Calculated properties

Q: What does HISS give for oxygen vacancy near the a-Y2O3/a-SiO2 interface (1.3 Å deep in the a-Y2O3 layer measured from interface 1, bonded to 4 Y) (remark: one site in one model; shallow levels aren't counted; a lower structure may be missing)?
A: The stable charge with the Fermi level at the VBM of amorphous Y2O3 is 2 e and the stable charge with the Fermi level at the CBM of amorphous Y2O3 is 0.00 e.